Calculated properties

We ran GW (G0W0@PBEsol) on Sc2AlN3 (space group I4/mmm) (+3% uniaxial strain along [110]) and found that its calculated energy gap is 1.4 eV.

We ran PBEsol on NbIr$_{2}$RuO$_{8}$ (space group Cmm2, orthorhombic) (-0.5% isotropic strain within the (001) plane) and found that its calculated energy gap is 0.0 eV.